Simulation summary

Compound & Symmetry & System & Method & Remark & Result \\
\hline
Pd2TeSeS2 & P1 & - & r²SCAN & - & a-axis lattice constant 8.189 Å; unit-cell parameter b 8.192 Å; unit cell dimension c 10.03 Å; crystal density 5.813 g/cm³; nearest-neighbor distance averaged over all atoms 2.334 Å; minimum first-shell coordination distance d$_{min}$ of Te 2.431 Å \\
PtCoGeSi & P4mm & - & HSE06 & doubtful: a missing or small moment may come from starting with too little spin, or none; without LO-TO splitting & highest-frequency Γ mode without LO–TO splitting 378 cm-1 \\
Sn$_2$SSe$_3$ & P3m1 & - & r2SCAN+rVV10 & - & E$_f$ -0.19 eV per atom \\
In4GaP5 & I-4 & - & vdW-DF-C09 & - & E$_f$ -0.21 eV per atom \\
B3AsSb2 & Cm & - & PBEsol & - & E$_f$ 0.60 eV per atom \\
intermetallic Zn$_3$Bi$_2$ & P$\bar{3}$m1 & - & MACE-MPA-0 (machine-learned potential) & - & polycrystalline shear modulus in the Voigt-Reuss-Hill approximation 11.85 GPa; VRH-averaged elastic modulus E 32.59 GPa; elastic stiffness coefficient c$_{11}$ 53.10 GPa; elastic stiffness coefficient c$_{12}$ 35.32 GPa; elastic stiffness coefficient c$_{13}$ 36.57 GPa; elastic stiffness coefficient c$_{33}$ 72.68 GPa \\
C$_{13}$H$_{10}$N$_4$S$_5$ & C2 & at 2 GPa & MS1 & - & calculated E$_g$ (direct) 0.533 eV \\
CuHg$_2$GaS$_4$ (copper mercury gallium sulfide) & Aem2 & - & LDA & doubtful: it includes the strain energy of another functional's geometry & E$_f$ -0.51 eV per atom \\
SrTaNO$_2$ & Pmc2$_1$ & -2% uniaxial strain along [010] & HSE06 & - & a-axis lattice constant 3.996 Å; unit-cell parameter b 5.652 Å; unit cell dimension c 5.783 Å; crystal density 7.999 g/cm³; nearest-neighbor distance averaged over all atoms 2.077 Å; minimum first-shell coordination distance d$_{min}$ of Ta 1.886 Å \\
AgAlSe$_2$ (silver aluminum selenide) & Ibam & - & r²SCAN & - & directional harmonic mean hole mass ⟨1/m$_h$*⟩⁻¹ 1.116 m0 \\
intermetallic Sr$_2$Ga$_2$Bi & Cmmm & - & BLYP & - & near-Fermi-level density of states (DOS, window half-width ≈ 0.2 eV) 0.605 states/eV per atom \\
hexagonal Ti$_3$Sn & - & -0.75% uniaxial strain along [0001] & PBEsol+DMFT & - & max. long-lived d moment (PM state) 0.254 Bohr magnetons; max. d-shell μ$_{inst}$ 1.692 Bohr magnetons; mass enhancement factor 1.298 \\